Computed values

- Ag3P11 in Cm, -4.5% biaxial strain in the (001) plane: DFT-r2SCAN (remark: doubtful) elastic strain energy 35.11 meV per atom
- Sr2Bi2O2Se3 in C2/m, -3% biaxial strain in the (001) plane: DFT-r2SCAN CBM effective mass 0.43 mₑ
- BaPt2B2 in I4/mmm: DFT-HSE06 D(E) averaged from about 0.2 eV below to about 0.2 eV above E_F 0.196 states/eV per atom
- Mn2STe in I-42d: DFT-PBEsol (remark: not the ground state) volume 24.9 Å³/atom
- C20H12Cl2N4O4 in No. 9: rVV10 formation energy from the elements -0.21 eV/atom
- W5Mn3 in No. 139: MACE-MPA-0 (machine-learned potential) (remark: without LO-TO splitting) ω_max(Γ) 226 cm^-1
- Ga4P3Bi in No. 121: DFT-r2SCAN elastic modulus C33 114.7 GPa, elastic modulus C44 59.55 GPa, Poisson's ratio ν_H in the Hill approximation 0.231, speed of sound (longitudinal, polycrystalline) 5.031 km s⁻¹, shear sound speed (polycrystalline) 2.975 km s⁻¹, Debye temperature from elastic constants 346.8 K
- I2Br in No. 5, -0.5% strain applied along the [100] axis: GLLB-SC (remark: doubtful) hole effective mass (harmonic mean over directions) 1.023 mₑ